DFT results

When SO$_2$ [Aea2] is calculated with rVV10, the theoretical direct band gap is 3.114 eV.
We ran rev-vdW-DF2 on Sr2Bi3 [C2/m] and found that its near-Fermi-level density of states (DOS, window half-width ≈ 0.4 eV) is 0.410 states/eV per atom.
We ran AM05 on ZnIr$_2$Ga [Fm$\bar{3}$m] (on the lattice of ZnCo2Ga) and found that its near-Fermi-level density of states (DOS, window half-width ≈ 0.2 eV) is 0.186 states/eV per atom and its average electron speed at the Fermi level is 11.70 10⁵ m/s.
When InAl$_7$N$_5$P$_3$ [Pm] is calculated with r²SCAN+D3(BJ), the m$_e$* is 0.32 m_e.
We ran MACE-MPA-0 (machine-learned potential) on ordered In$_{0.25}$Ga$_{0.25}$Al$_{0.5}$Sb [C2/m] and found that its θ$_D$ from the mean sound velocity is 209.6 K.
When Hf2Pd3Ag [P4mm] (+0.5% uniaxial strain along [001]) is calculated with PBEsol+SOC, the near-Fermi-level density of states (DOS, window half-width ≈ 0.2 eV) is 0.377 states/eV per atom.
We ran PBEsol on Na2PdH6 [Fm-3m] (+1% uniaxial strain along [001]) and found that its mean atomic volume is 10.6 Å³/atom.
When TiGaAs [P4/nmm] is calculated with HSE06, the near-Fermi-level density of states (DOS, window half-width ≈ 0.2 eV) is 0.549 states/eV per atom.
When Ta$_3$Cr$_5$ [P4/mmm] is calculated with PBEsol, the mean atomic volume is 13.6 Å³/atom.
When HfPt$_2$Ge$_3$ [Pm] is calculated with PET-OMat-S (machine-learned potential) (remark: doubtful: it relaxed to a cell whose proportions differ from the given one's by over 8%), the mean atomic volume is 19.5 Å³/atom.
We ran PBEsol on ordered In$_{0.4}$Al$_{0.6}$P [Imm2] and found that its min. optical phonon freq. at Γ (imag. as negative) is 60.27 cm^-1, its direction-averaged optical dielectric constant is 9.271, its lattice thermal conductivity (κ$_{xx}$ + κ$_{yy}$ + κ$_{zz}$)/3 at room temperature is 24.16 W/m-K, its mean phonon thermal conductivity κ$_{ph}$ at room temperature, excluding phonon-isotope scattering is 24.20 W/m-K and its directionally averaged long-wavelength refractive index is 3.045.
We ran r2SCAN on MnCoNi$_4$ [Pmm2] (at 20 GPa) and found that its longest Mn bond length in the first coordination shell is 2.475 Å and its relative volume change is -8.300 %.